DFT results

Calculations on Pb2SnCdSe4 (Pm, no. 6) with DFT-PBEsol yield a ΔH_f of -0.39 eV atom⁻¹.
With BEEF-vdW, we obtain for Y2PdAg (P4/mmm, no. 123) a ΔH_f of -0.59 eV atom⁻¹.
With DFT (LDA), we obtain for Hg6S3SeTe2 (P3m1, no. 156) (remark: doubtful: it includes the strain energy of another functional's geometry) a ΔH_f of -0.19 eV atom⁻¹.
With r²SCAN+SOC, we obtain for La2AgIn3 (Cm) a ΔH_f of -0.62 eV atom⁻¹.
With BEEF-vdW, we obtain for Ag2HgGeS2Te2 (Fmm2, no. 42) a ΔH_f of -0.13 eV atom⁻¹.
Calculations on TiNbWRu (Pmmm, no. 47) with rev-vdW-DF2 yield a ΔH_f of -0.27 eV atom⁻¹.
Calculations on Ti2WCu (P4/mmm, no. 123) with SCAN yield a ΔH_f of -0.10 eV atom⁻¹.
Calculations on LiThNS (R-3m, no. 166) with DFT-PBEsol yield a ΔH_f of -1.81 eV atom⁻¹.
With r²SCAN+D3(BJ)-ATM, we obtain for Al4TiSnO10 (Amm2, no. 38) a ΔH_f of -3.01 eV atom⁻¹.
With MACE-MPA-0 (machine-learned potential), we obtain for SrNiCuZn (R3m, no. 160) a ΔH_f of -0.19 eV atom⁻¹.
With r²SCAN+rVV10, we obtain for MgRhZn (Amm2, no. 38) (remark: doubtful: it includes the strain energy of another functional's geometry) a ΔH_f of -0.44 eV atom⁻¹.
Calculations on Y2Cl2IBr3 (P1, no. 1) with r²SCAN+D3(BJ) yield a ΔH_f of -2.39 eV atom⁻¹.
With DFT-PBEsol, we obtain for Zn3CdSSe2Te (Pm, no. 6) a ΔH_f of -0.56 eV atom⁻¹.
Calculations on Ti3TaCN3 (P4/mmm, no. 123) with DFT-PBEsol yield a ΔH_f of -1.56 eV atom⁻¹.
Calculations on Ga3AlPAs3 (Pmm2, no. 25) with DFT (LDA) (remark: doubtful: it includes the strain energy of another functional's geometry) yield a ΔH_f of -0.37 eV atom⁻¹.
Calculations on GaSb4P2As3 (Imm2) with DFT-r2SCAN yield a ΔH_f of 0.22 eV atom⁻¹.